DFT results

Compound & Symmetry & System & Functional & Remark & Result & observed \\
\hline
perovskite zinc metagermanate & No. 62 & - & DFT-r2SCAN & - & r2SCAN-BTE phonon thermal conductivity at 300 K, maximised over all directions 7.21 W/mK & - \\
GaGeAs & P3m1 & temperature: 300 & r2SCAN+rVV10 & - & r2SCAN-BTE phonon thermal conductivity at 300 K, maximised over all directions 41.43 W/mK; directionally averaged lattice thermal conductivity κ$_{l}$ at 300 K for a monoisotopic composition (Peierls–Boltzmann equation, r2SCAN) 42.33 W/mK; four-phonon contribution to the total scattering rate of heat-carrying phonons at 300 K (BTE, r2SCAN) 9.5 %; thermal-conductivity-weighted median phonon mean free path at 300 K from r2SCAN BTE calculations 202.5 nm; κ$_{L}$ along a at 300 K (BTE, r2SCAN) 41.43 W/mK; phonon thermal conductivity along b at 300 K from r²SCAN Boltzmann transport calculations 41.43 W/mK & - \\
MgPtO$_{3}$ & No. 148 & temperature: 300 & DFT-r2SCAN & - & r2SCAN-BTE phonon thermal conductivity at 300 K, maximised over all directions 24.82 W/mK; directionally averaged lattice thermal conductivity κ$_{l}$ at 300 K for a monoisotopic composition (Peierls–Boltzmann equation, r2SCAN) 21.35 W/mK; four-phonon contribution to the total scattering rate of heat-carrying phonons at 300 K (BTE, r2SCAN) 4.2 %; thermal-conductivity-weighted median phonon mean free path at 300 K from r2SCAN BTE calculations 73.8 nm; κ$_{L}$ along a at 300 K (BTE, r2SCAN) 24.82 W/mK; phonon thermal conductivity along b at 300 K from r²SCAN Boltzmann transport calculations 24.82 W/mK & - \\
B3 beryllium monosulfide & - & temperature: 300 & DFT-r2SCAN & - & r2SCAN-BTE phonon thermal conductivity at 300 K, maximised over all directions 150.06 W/mK; directionally averaged lattice thermal conductivity κ$_{l}$ at 300 K for a monoisotopic composition (Peierls–Boltzmann equation, r2SCAN) 162.74 W/mK; four-phonon contribution to the total scattering rate of heat-carrying phonons at 300 K (BTE, r2SCAN) 5.1 %; thermal-conductivity-weighted median phonon mean free path at 300 K from r2SCAN BTE calculations 153.4 nm; κ$_{L}$ along a at 300 K (BTE, r2SCAN) 150.06 W/mK; phonon thermal conductivity along b at 300 K from r²SCAN Boltzmann transport calculations 150.06 W/mK & - \\
BeSnP$_{2}$ & No. 122 & temperature: 300 & DFT-r2SCAN & - & r2SCAN-BTE phonon thermal conductivity at 300 K, maximised over all directions 36.96 W/mK; directionally averaged lattice thermal conductivity κ$_{l}$ at 300 K for a monoisotopic composition (Peierls–Boltzmann equation, r2SCAN) 42.26 W/mK; four-phonon contribution to the total scattering rate of heat-carrying phonons at 300 K (BTE, r2SCAN) 6.6 %; thermal-conductivity-weighted median phonon mean free path at 300 K from r2SCAN BTE calculations 437.7 nm; κ$_{L}$ along a at 300 K (BTE, r2SCAN) 36.96 W/mK; phonon thermal conductivity along b at 300 K from r²SCAN Boltzmann transport calculations 36.96 W/mK & - \\
Cs$_{4}$Hg$_{3}$Zn$_{3}$Si$_{2}$Se$_{12}$ & No. 15 & temperature: 300 & DFT-r2SCAN & - & r2SCAN-BTE phonon thermal conductivity at 300 K, maximised over all directions 0.37 W/mK; directionally averaged lattice thermal conductivity κ$_{l}$ at 300 K for a monoisotopic composition (Peierls–Boltzmann equation, r2SCAN) 0.33 W/mK; four-phonon contribution to the total scattering rate of heat-carrying phonons at 300 K (BTE, r2SCAN) 19.7 %; thermal-conductivity-weighted median phonon mean free path at 300 K from r2SCAN BTE calculations 29.4 nm; κ$_{L}$ along a at 300 K (BTE, r2SCAN) 0.37 W/mK; phonon thermal conductivity along b at 300 K from r²SCAN Boltzmann transport calculations 0.36 W/mK & - \\
LuAgMg$_{4}$S$_{6}$ & No. 70 & temperature: 300 & DFT-r2SCAN & - & r2SCAN-BTE phonon thermal conductivity at 300 K, maximised over all directions 1.72 W/mK; directionally averaged lattice thermal conductivity κ$_{l}$ at 300 K for a monoisotopic composition (Peierls–Boltzmann equation, r2SCAN) 1.66 W/mK; four-phonon contribution to the total scattering rate of heat-carrying phonons at 300 K (BTE, r2SCAN) 17.0 %; thermal-conductivity-weighted median phonon mean free path at 300 K from r2SCAN BTE calculations 34.7 nm; κ$_{L}$ along a at 300 K (BTE, r2SCAN) 1.72 W/mK; phonon thermal conductivity along b at 300 K from r²SCAN Boltzmann transport calculations 1.56 W/mK & - \\
ZnAlON & R3m & temperature: 300, grain: 2 & DFT-r2SCAN & - & r2SCAN-BTE phonon thermal conductivity at 300 K, maximised over all directions 52.45 W/mK; directionally averaged lattice thermal conductivity κ$_{l}$ at 300 K for a monoisotopic composition (Peierls–Boltzmann equation, r2SCAN) 53.79 W/mK; four-phonon contribution to the total scattering rate of heat-carrying phonons at 300 K (BTE, r2SCAN) 5.4 %; thermal-conductivity-weighted median phonon mean free path at 300 K from r2SCAN BTE calculations 87.8 nm; κ$_{L}$ along a at 300 K (BTE, r2SCAN) 52.45 W/mK; phonon thermal conductivity along b at 300 K from r²SCAN Boltzmann transport calculations 52.45 W/mK & - \\
Mg$_{11}$HgAs$_{8}$ & No. 80 & temperature: 300 & r2SCAN+rVV10 & - & r2SCAN-BTE phonon thermal conductivity at 300 K, maximised over all directions 1.04 W/mK; directionally averaged lattice thermal conductivity κ$_{l}$ at 300 K for a monoisotopic composition (Peierls–Boltzmann equation, r2SCAN) 1.00 W/mK; four-phonon contribution to the total scattering rate of heat-carrying phonons at 300 K (BTE, r2SCAN) 8.4 %; thermal-conductivity-weighted median phonon mean free path at 300 K from r2SCAN BTE calculations 114.5 nm; κ$_{L}$ along a at 300 K (BTE, r2SCAN) 1.04 W/mK; phonon thermal conductivity along b at 300 K from r²SCAN Boltzmann transport calculations 1.04 W/mK & - \\
CuAlSi$_{2}$P$_{4}$ & No. 82 & temperature: 300, grain: 20 & DFT-r2SCAN & - & r2SCAN-BTE phonon thermal conductivity at 300 K, maximised over all directions 30.88 W/mK; directionally averaged lattice thermal conductivity κ$_{l}$ at 300 K for a monoisotopic composition (Peierls–Boltzmann equation, r2SCAN) 30.81 W/mK; four-phonon contribution to the total scattering rate of heat-carrying phonons at 300 K (BTE, r2SCAN) 5.5 %; thermal-conductivity-weighted median phonon mean free path at 300 K from r2SCAN BTE calculations 419.4 nm; κ$_{L}$ along a at 300 K (BTE, r2SCAN) 30.88 W/mK; phonon thermal conductivity along b at 300 K from r²SCAN Boltzmann transport calculations 30.88 W/mK & - \\
Mg$_{2}$HgCdZn$_{2}$As$_{4}$ & No. 110 & temperature: 300 & DFT-r2SCAN & - & r2SCAN-BTE phonon thermal conductivity at 300 K, maximised over all directions 0.51 W/mK; directionally averaged lattice thermal conductivity κ$_{l}$ at 300 K for a monoisotopic composition (Peierls–Boltzmann equation, r2SCAN) 0.48 W/mK; four-phonon contribution to the total scattering rate of heat-carrying phonons at 300 K (BTE, r2SCAN) 18.7 %; thermal-conductivity-weighted median phonon mean free path at 300 K from r2SCAN BTE calculations 44.0 nm; κ$_{L}$ along a at 300 K (BTE, r2SCAN) 0.51 W/mK; phonon thermal conductivity along b at 300 K from r²SCAN Boltzmann transport calculations 0.51 W/mK & - \\
Se$_{2}$S & No. 14 & temperature: 300 & r2SCAN+rVV10 & - & r2SCAN-BTE phonon thermal conductivity at 300 K, maximised over all directions 1.64 W/mK; directionally averaged lattice thermal conductivity κ$_{l}$ at 300 K for a monoisotopic composition (Peierls–Boltzmann equation, r2SCAN) 0.76 W/mK; four-phonon contribution to the total scattering rate of heat-carrying phonons at 300 K (BTE, r2SCAN) 31.4 %; thermal-conductivity-weighted median phonon mean free path at 300 K from r2SCAN BTE calculations 3.0 nm & - \\
CuAl$_{2}$AsSe$_{2}$ & No. 119 & - & DFT-r2SCAN & - & r2SCAN-BTE phonon thermal conductivity at 300 K, maximised over all directions 10.04 W/mK; lattice thermal conductivity enhancement on isotopic purification at 300 K (r2SCAN) 1.4 % & - \\
Tm$_{5}$Lu$_{3}$O$_{12}$ & No. 148 & temperature: 300 & DFT-r2SCAN & - & r2SCAN-BTE phonon thermal conductivity at 300 K, maximised over all directions 13.89 W/mK; directionally averaged lattice thermal conductivity κ$_{l}$ at 300 K for a monoisotopic composition (Peierls–Boltzmann equation, r2SCAN) 13.43 W/mK; four-phonon contribution to the total scattering rate of heat-carrying phonons at 300 K (BTE, r2SCAN) 2.4 %; thermal-conductivity-weighted median phonon mean free path at 300 K from r2SCAN BTE calculations 126.6 nm; κ$_{L}$ along a at 300 K (BTE, r2SCAN) 13.19 W/mK; phonon thermal conductivity along b at 300 K from r²SCAN Boltzmann transport calculations 13.19 W/mK & - \\
Ga$_{3}$Al$_{5}$O$_{12}$ & No. 146 & temperature: 300 & DFT-r2SCAN & - & r2SCAN-BTE phonon thermal conductivity at 300 K, maximised over all directions 15.89 W/mK; directionally averaged lattice thermal conductivity κ$_{l}$ at 300 K for a monoisotopic composition (Peierls–Boltzmann equation, r2SCAN) 13.96 W/mK; four-phonon contribution to the total scattering rate of heat-carrying phonons at 300 K (BTE, r2SCAN) 2.5 %; thermal-conductivity-weighted median phonon mean free path at 300 K from r2SCAN BTE calculations 95.1 nm; κ$_{L}$ along a at 300 K (BTE, r2SCAN) 12.89 W/mK; phonon thermal conductivity along b at 300 K from r²SCAN Boltzmann transport calculations 12.89 W/mK & - \\
Mg$_{2}$AlSbN$_{4}$ & No. 82 & temperature: 300 & r2SCAN+rVV10 & - & r2SCAN-BTE phonon thermal conductivity at 300 K, maximised over all directions 55.35 W/mK; directionally averaged lattice thermal conductivity κ$_{l}$ at 300 K for a monoisotopic composition (Peierls–Boltzmann equation, r2SCAN) 56.89 W/mK; four-phonon contribution to the total scattering rate of heat-carrying phonons at 300 K (BTE, r2SCAN) 1.9 %; thermal-conductivity-weighted median phonon mean free path at 300 K from r2SCAN BTE calculations 203.7 nm; κ$_{L}$ along a at 300 K (BTE, r2SCAN) 53.54 W/mK; phonon thermal conductivity along b at 300 K from r²SCAN Boltzmann transport calculations 53.54 W/mK & - \\
GeB4O8 & C2 & temperature: 300 & DFT-r2SCAN & - & r2SCAN-BTE phonon thermal conductivity at 300 K, maximised over all directions 52.11 W/mK; directionally averaged lattice thermal conductivity κ$_{l}$ at 300 K for a monoisotopic composition (Peierls–Boltzmann equation, r2SCAN) 42.35 W/mK; four-phonon contribution to the total scattering rate of heat-carrying phonons at 300 K (BTE, r2SCAN) 5.6 %; thermal-conductivity-weighted median phonon mean free path at 300 K from r2SCAN BTE calculations 179.6 nm; κ$_{L}$ along a at 300 K (BTE, r2SCAN) 50.93 W/mK; phonon thermal conductivity along b at 300 K from r²SCAN Boltzmann transport calculations 35.79 W/mK & - \\
Mg2BeN2 & R-3m & temperature: 300, grain: 20 & DFT-r2SCAN & - & r2SCAN-BTE phonon thermal conductivity at 300 K, maximised over all directions 41.29 W/mK; directionally averaged lattice thermal conductivity κ$_{l}$ at 300 K for a monoisotopic composition (Peierls–Boltzmann equation, r2SCAN) 41.04 W/mK; four-phonon contribution to the total scattering rate of heat-carrying phonons at 300 K (BTE, r2SCAN) 4.1 %; thermal-conductivity-weighted median phonon mean free path at 300 K from r2SCAN BTE calculations 58.5 nm; κ$_{L}$ along a at 300 K (BTE, r2SCAN) 41.29 W/mK; phonon thermal conductivity along b at 300 K from r²SCAN Boltzmann transport calculations 41.29 W/mK & - \\
barium nickel trioxide & No. 185 & temperature: 300 & DFT-r2SCAN & - & r2SCAN-BTE phonon thermal conductivity at 300 K, maximised over all directions 38.74 W/mK; directionally averaged lattice thermal conductivity κ$_{l}$ at 300 K for a monoisotopic composition (Peierls–Boltzmann equation, r2SCAN) 15.61 W/mK; four-phonon contribution to the total scattering rate of heat-carrying phonons at 300 K (BTE, r2SCAN) 11.6 %; thermal-conductivity-weighted median phonon mean free path at 300 K from r2SCAN BTE calculations 21.9 nm; κ$_{L}$ along a at 300 K (BTE, r2SCAN) 2.64 W/mK; phonon thermal conductivity along b at 300 K from r²SCAN Boltzmann transport calculations 2.64 W/mK & - \\
orthorhombic stannous selenide & No. 62 & - & r2SCAN+rVV10 & - & r2SCAN-BTE phonon thermal conductivity at 300 K, maximised over all directions 2.88 W/mK & - \\
Be4Te3Se & P-43m & temperature: 300 & DFT-r2SCAN & - & r2SCAN-BTE phonon thermal conductivity at 300 K, maximised over all directions 40.32 W/mK; directionally averaged lattice thermal conductivity κ$_{l}$ at 300 K for a monoisotopic composition (Peierls–Boltzmann equation, r2SCAN) 53.69 W/mK; four-phonon contribution to the total scattering rate of heat-carrying phonons at 300 K (BTE, r2SCAN) 5.7 %; thermal-conductivity-weighted median phonon mean free path at 300 K from r2SCAN BTE calculations 148.3 nm; κ$_{L}$ along a at 300 K (BTE, r2SCAN) 40.32 W/mK; phonon thermal conductivity along b at 300 K from r²SCAN Boltzmann transport calculations 40.32 W/mK & - \\
Tl$_{2}$AgGa$_{3}$Al$_{4}$S$_{12}$ & No. 4 & - & DFT-r2SCAN & - & r2SCAN-BTE phonon thermal conductivity at 300 K, maximised over all directions 0.51 W/mK & - \\
Ba$_{4}$SrCo$_{2}$N$_{4}$ & No. 14 & temperature: 300 & DFT-r2SCAN & without scattering by spins & r2SCAN-BTE phonon thermal conductivity at 300 K, maximised over all directions 0.96 W/mK; directionally averaged lattice thermal conductivity κ$_{l}$ at 300 K for a monoisotopic composition (Peierls–Boltzmann equation, r2SCAN) 0.82 W/mK; κ$_{L}$ along a at 300 K (BTE, r2SCAN) 0.83 W/mK; phonon thermal conductivity along b at 300 K from r²SCAN Boltzmann transport calculations 0.67 W/mK; lattice thermal conductivity along the c axis at 300 K (BTE, r2SCAN) 0.96 W/mK & - \\
Pt$_{2}$HfO$_{6}$ & No. 162 & temperature: 300 & DFT-r2SCAN & - & r2SCAN-BTE phonon thermal conductivity at 300 K, maximised over all directions 35.20 W/mK; directionally averaged lattice thermal conductivity κ$_{l}$ at 300 K for a monoisotopic composition (Peierls–Boltzmann equation, r2SCAN) 31.50 W/mK; four-phonon contribution to the total scattering rate of heat-carrying phonons at 300 K (BTE, r2SCAN) 3.0 %; thermal-conductivity-weighted median phonon mean free path at 300 K from r2SCAN BTE calculations 114.1 nm; κ$_{L}$ along a at 300 K (BTE, r2SCAN) 35.20 W/mK; phonon thermal conductivity along b at 300 K from r²SCAN Boltzmann transport calculations 35.20 W/mK & - \\
Zn2Pt2SnO8 & P43212 & - & DFT-r2SCAN & - & r2SCAN-BTE phonon thermal conductivity at 300 K, maximised over all directions 12.35 W/mK & - \\
TiVO3 & R-3 & temperature: 300 & DFT-r2SCAN & without scattering by spins & r2SCAN-BTE phonon thermal conductivity at 300 K, maximised over all directions 16.74 W/mK; directionally averaged lattice thermal conductivity κ$_{l}$ at 300 K for a monoisotopic composition (Peierls–Boltzmann equation, r2SCAN) 14.92 W/mK; κ$_{L}$ along a at 300 K (BTE, r2SCAN) 13.91 W/mK; phonon thermal conductivity along b at 300 K from r²SCAN Boltzmann transport calculations 13.91 W/mK; lattice thermal conductivity along the c axis at 300 K (BTE, r2SCAN) 16.74 W/mK & - \\
tristrontium magnesium disilicate & No. 15 & temperature: 300 & DFT-r2SCAN & - & r2SCAN-BTE phonon thermal conductivity at 300 K, maximised over all directions 2.14 W/mK; directionally averaged lattice thermal conductivity κ$_{l}$ at 300 K for a monoisotopic composition (Peierls–Boltzmann equation, r2SCAN) 1.97 W/mK; four-phonon contribution to the total scattering rate of heat-carrying phonons at 300 K (BTE, r2SCAN) 14.3 %; thermal-conductivity-weighted median phonon mean free path at 300 K from r2SCAN BTE calculations 3.8 nm; κ$_{L}$ along a at 300 K (BTE, r2SCAN) 2.08 W/mK; phonon thermal conductivity along b at 300 K from r²SCAN Boltzmann transport calculations 1.84 W/mK & - \\
BeWN$_{2}$ & No. 160 & temperature: 300 & DFT-r2SCAN & - & r2SCAN-BTE phonon thermal conductivity at 300 K, maximised over all directions 55.34 W/mK; directionally averaged lattice thermal conductivity κ$_{l}$ at 300 K for a monoisotopic composition (Peierls–Boltzmann equation, r2SCAN) 51.58 W/mK; four-phonon contribution to the total scattering rate of heat-carrying phonons at 300 K (BTE, r2SCAN) 3.0 %; thermal-conductivity-weighted median phonon mean free path at 300 K from r2SCAN BTE calculations 100.6 nm; κ$_{L}$ along a at 300 K (BTE, r2SCAN) 55.34 W/mK; phonon thermal conductivity along b at 300 K from r²SCAN Boltzmann transport calculations 55.34 W/mK & - \\
zircon-type ScAsO4 & I41/amd & temperature: 300 & DFT-r2SCAN & - & r2SCAN-BTE phonon thermal conductivity at 300 K, maximised over all directions 11.73 W/mK; directionally averaged lattice thermal conductivity κ$_{l}$ at 300 K for a monoisotopic composition (Peierls–Boltzmann equation, r2SCAN) 10.20 W/mK; four-phonon contribution to the total scattering rate of heat-carrying phonons at 300 K (BTE, r2SCAN) 7.0 %; thermal-conductivity-weighted median phonon mean free path at 300 K from r2SCAN BTE calculations 25.0 nm; κ$_{L}$ along a at 300 K (BTE, r2SCAN) 9.41 W/mK; phonon thermal conductivity along b at 300 K from r²SCAN Boltzmann transport calculations 9.41 W/mK & - \\
Y5Mg4In17Sn4N30 & P3 & temperature: 300, grain: 50 & DFT-r2SCAN & - & r2SCAN-BTE phonon thermal conductivity at 300 K, maximised over all directions 21.26 W/mK; directionally averaged lattice thermal conductivity κ$_{l}$ at 300 K for a monoisotopic composition (Peierls–Boltzmann equation, r2SCAN) 19.74 W/mK; four-phonon contribution to the total scattering rate of heat-carrying phonons at 300 K (BTE, r2SCAN) 6.0 %; thermal-conductivity-weighted median phonon mean free path at 300 K from r2SCAN BTE calculations 209.8 nm; κ$_{L}$ along a at 300 K (BTE, r2SCAN) 21.26 W/mK; phonon thermal conductivity along b at 300 K from r²SCAN Boltzmann transport calculations 21.26 W/mK & - \\
normal spinel magnesium aluminium oxide & - & temperature: 300 & DFT-r2SCAN & - & r2SCAN-BTE phonon thermal conductivity at 300 K, maximised over all directions 35.80 W/mK; directionally averaged lattice thermal conductivity κ$_{l}$ at 300 K for a monoisotopic composition (Peierls–Boltzmann equation, r2SCAN) 36.25 W/mK; four-phonon contribution to the total scattering rate of heat-carrying phonons at 300 K (BTE, r2SCAN) 2.7 %; thermal-conductivity-weighted median phonon mean free path at 300 K from r2SCAN BTE calculations 86.9 nm; κ$_{L}$ along a at 300 K (BTE, r2SCAN) 35.80 W/mK; phonon thermal conductivity along b at 300 K from r²SCAN Boltzmann transport calculations 35.80 W/mK & thermal conductivity = 0.15 W/(cm K) (spinel, single crystal, 298 K) \\
Ba7Ru2O12 & P21212 & temperature: 300 & DFT-r2SCAN & without scattering by spins & r2SCAN-BTE phonon thermal conductivity at 300 K, maximised over all directions 1.53 W/mK; directionally averaged lattice thermal conductivity κ$_{l}$ at 300 K for a monoisotopic composition (Peierls–Boltzmann equation, r2SCAN) 1.32 W/mK; κ$_{L}$ along a at 300 K (BTE, r2SCAN) 1.53 W/mK; phonon thermal conductivity along b at 300 K from r²SCAN Boltzmann transport calculations 1.26 W/mK; lattice thermal conductivity along the c axis at 300 K (BTE, r2SCAN) 1.17 W/mK & - \\